Computed values

reaction Ni(dmap)* + H* → Ni* + Hdmap* on Al-terminated Ni2Al3(10-11), Hdmap: 1-dimethylamino-2-propanol, dmap: 1-dimethylamino-2-propoxide by rev-vdW-DF2 (remark: this method missed its lab check; the saddle is only one stage's, and another may be higher; DFT didn't follow the whole path) → activation barrier from the separately adsorbed reactants 2.17 eV
reaction Mo(C6H6)2* + O* → Mo(cyclo[CCHCHCHCHCH])(C6H6)* + OH* on Mo(321) by rev-vdW-DF2 (remark: this method missed its lab check; an adsorbate's ring lies on the surface, and has nearly left its metal; the barrier may be far too high, as the path may not begin at the reactant's lowest pose) → activation barrier from the separately adsorbed reactants 1.48 eV
reaction Al(CH3)* + H* → Al* + CH4* on Al/Cu-terminated η2-CuAl(001) (axes b < c < a) by rev-vdW-DF2 (remark: this method missed its lab check; a lower minimum lies just before the saddle) → activation barrier from the separately adsorbed reactants 1.37 eV
reaction WH2Cp2* + H* → WHCp2* + H2* on W(110) by RPBE//rev-vdW-DF2 (remark: an adsorbate's ring lies on the surface, and has nearly left its metal; the barrier may be far too high, as the path may not begin at the reactant's lowest pose) → activation barrier from the separately adsorbed reactants 1.88 eV